Sn_Sb (site 3 of 3) in Ga7As2Sb5 in I-4m2, #119 (1 in 10) was studied in HSE06, where its calculated widest gap near the Fermi level equals 0.365 eV and its calculated gap between filled and empty levels equals 0.000 eV. Al5Co4Ta in P4/mmm, #123 was studied in WC, where its density of states within about 0.2 eV of the Fermi level equals 0.496 states/eV per atom. Within r2SCAN+rVV10, W_Zr in ZrSiO4 in I41/amd, #141 (1 in 8) is found to have a net spin moment of the cell of 2 μB and a largest spin moment on one atom of 1.191 μB. The (11-20) surface of Mg2LaAu4Zn in R-3m (4.5 Å film) was studied in r2SCAN, where its mean distance to the nearest neighbour equals 2.734 Å, its distance between the film's outermost nuclei equals 3.105 Å and its shortest distance between two atoms equals 2.674 Å.